Q: What does r2SCAN give for YZr3N4 (space group Pm-3m)?
A: The magnetization M is 0.0 μ_B/atom.

Task: estimate the r2SCAN result for Rh2Sb (space group #225).
Answer: magnetization M 0.0 μ_B/atom

Q: What does r2SCAN give for CsAuF2 (space group P4/mmm)?
A: The magnetization M is 0.0 μ_B/atom.

Q: What does r2SCAN+rVV10 give for MgHgPO4 (space group #15)?
A: The magnetization M is 0.0 μ_B/atom.

Task: estimate the r2SCAN+rVV10 result for CsBeNbO4 (space group #216).
Answer: magnetization M 0.0 μ_B/atom

Task: estimate the r2SCAN result for K2(HTeO3)2·H2O (space group P21).
Answer: magnetization M 0.0 μ_B/atom

Task: estimate the r2SCAN result for PtP2 (space group #58).
Answer: magnetization M 0.0 μ_B/atom

Task: estimate the r2SCAN result for cubic Mg3P2.
Answer: magnetization M 0.0 μ_B/atom

Q: What does r2SCAN+rVV10 give for K2PbMgI6 (space group #149)?
A: The magnetization M is 0.0 μ_B/atom.

Q: What does r2SCAN+rVV10 give for Cs2PtF6 (space group #164)?
A: The magnetization M is 0.0 μ_B/atom.

Task: estimate the r2SCAN result for CaMg4Rh6Sb6 (space group #229).
Answer: magnetization M 0.0 μ_B/atom

Task: estimate the r2SCAN+rVV10 result for NaSnCl3 (space group #161).
Answer: magnetization M 0.0 μ_B/atom

Q: What does PBEsol give for SrRu2Sn2 (space group #139)?
A: The magnetization M is 0.0 μ_B/atom.

Task: estimate the r2SCAN+rVV10 result for Zn(IO3)Cl (space group #146).
Answer: magnetization M 0.0 μ_B/atom

Q: What does r2SCAN give for BaHf(BO3)2 (space group #167)?
A: The magnetization M is 0.0 μ_B/atom.

Task: estimate the r2SCAN result for LaFeGe3 (space group I4mm).
Answer: magnetization M 0.2 μ_B/atom

Task: estimate the r2SCAN+rVV10 result for Hg3TaClF5 (space group Cm).
Answer: magnetization M 0.0 μ_B/atom

Q: What does r2SCAN+U give for LiVPO4 (space group #91)?
A: The magnetization M is 0.0 μ_B/atom.

Task: estimate the r2SCAN+rVV10 result for TaWO5(OH) (space group #8).
Answer: magnetization M 0.0 μ_B/atom

Task: estimate the r2SCAN result for distorted 1T-NbTe2.
Answer: magnetization M 0.0 μ_B/atom

Q: What does r2SCAN+rVV10 give for ZnNiTe (space group #216)?
A: The magnetization M is 0.0 μ_B/atom.

Task: estimate the r2SCAN+rVV10 result for NaGaI4 (space group #7).
Answer: magnetization M 0.0 μ_B/atom

Task: estimate the HSE06 result for Ca4GeS5 (space group #139).
Answer: magnetization M 0.0 μ_B/atom

Q: What does r2SCAN give for ScFeGa4Si (space group #123)?
A: The magnetization M is 0.0 μ_B/atom.

Q: What does r2SCAN give for Li3Pd2Au (space group #164)?
A: The magnetization M is 0.0 μ_B/atom.

Task: estimate the r2SCAN result for BaNb2O6 (space group #75).
Answer: magnetization M 0.0 μ_B/atom

Q: What does PBEsol give for ScS (space group #194)?
A: The magnetization M is 0.0 μ_B/atom.

Q: What does r2SCAN give for Zr4GeP3 (space group Pm-3m)?
A: The magnetization M is 0.0 μ_B/atom.

Q: What does r2SCAN give for Ca3La(BO3)3 (space group #38)?
A: The magnetization M is 0.0 μ_B/atom.

Task: estimate the r2SCAN+rVV10 result for LiCd2AsI2 (space group #119).
Answer: magnetization M 0.0 μ_B/atom

Task: estimate the r2SCAN+rVV10 result for Ga2CrS4 (space group #12).
Answer: magnetization M 0.0 μ_B/atom

Q: What does r2SCAN+rVV10 give for TiNb2MoHg (space group #107)?
A: The magnetization M is 0.0 μ_B/atom.